Calculations on triclinic LaCu₃Mn₄O₁₂ (#1) with DFT (r2SCAN) yield a theoretical smallest direct band-gap energy Eg,dir of 0.31 eV.